Computed values

With r2SCAN on an unrelaxed geometry taken from a crystal, we obtain for gaseous Cr(C10H9)2 (C10H9 has SMILES Cc1ccc2cccc[c-]12) (from the crystal with space group P21/c, 4 formula units per primitive cell) an energy of the S = 2 state relative to the S = 1 state of 20 kJ/mol and an energy of the S = 0 state relative to the S = 1 state of 106 kJ/mol.